DFT-r2SCAN predicts that ClF$_2$Y (space group Cmcm, no. 63) has a volume of 15.7 Å³ per atom.